| Compound | Space group | System | Theory | Result |
|---|---|---|---|---|
| Ti2MoGe2 | P4/mbm | - | r2SCAN | mean atomic volume 16 Å^3/atom |
| RbCu2TaS4 | Pbcm | - | r2SCAN | calculated Kane energy E<sub>P</sub> of the lowest direct interband transition 0.00 eV |
| BiNbO<sub>4</sub> (bismuth niobate) | P-1, triclinic | temperature: 300 | Boltzmann equation in r2SCAN | avg. lattice thermal conductivity (LTC) at 300 K with the r2SCAN meta-GGA 1.87 W/m-K; minimum principal component of κ<sub>ph</sub>(300 K) from the BTE at the r²SCAN level 1.68 W/m-K; κ<sub>L</sub>,max/κ<sub>L</sub>,min at 300 K (r2SCAN, BTE) 1.25; mean phonon Γ/ω (r2SCAN, 300 K) 4.2 %; fractional contribution of intermode tunnelling to κ<sub>ph</sub> at T = 300 K from the phonon Boltzmann equation in r2SCAN 32 % |
| BaCdGe | P-6m2, hexagonal | - | PBEsol | ω<sub>log</sub> 7.4 meV; intrinsic London penetration depth 148 nm; coherence length ξ of the defect-free superconductor 1968 nm; product λ⟨ω²⟩ of EPC constant and mean square phonon frequency 34 meV²; depairing current density J<sub>d</sub> of the defect-free crystal 0 MA/cm² |
| Co<sub>3</sub>PtN | Pm-3m, cubic | - | r2SCAN | ρ 11.77 g/cm^3; energy above the lowest-energy combination of other phases 58 meV per atom; cohesive energy (E<sub>coh</sub>) 4.97 eV/atom; density of states at the Fermi level 0.86 per eV per atom |
| K<sub>2</sub>Na(SCN)<sub>3</sub> | R3, rhombohedral | - | r2SCAN | ρ 1.71 g/cm^3; energy above the lowest-energy combination of other phases 73 meV per atom; cohesive energy (E<sub>coh</sub>) 4.55 eV/atom |
| Cs2SiSb2 | Ibam | - | r2SCAN | ΔH<sub>f</sub> -0.5 eV/atom |
| Mg<sub>3</sub>AlN<sub>3</sub> | R3m, rhombohedral | - | r2SCAN | mean atomic volume 12 Å^3/atom |
| half-Heusler YNiBi | F-43m, cubic | - | r2SCAN | ρ 8.83 g/cm^3; energy above the lowest-energy combination of other phases -3 meV per atom; cohesive energy (E<sub>coh</sub>) 4.44 eV/atom |
| Rb6Hg3Ge4O12 | P1 | - | r2SCAN | mean atomic volume 19 Å^3/atom |
| KBaBiTe | P21/m | - | r2SCAN+rVV10 | total magnetic moment per atom 0.0 μ_B/atom |
| LiBiSe<sub>2</sub> | R-3m, rhombohedral | gap: HSE06, wavelength: 589, thickness: 500 | r2SCAN with independent particles and HSE06's gap | independent-particle electronic dielectric constant 11.41 |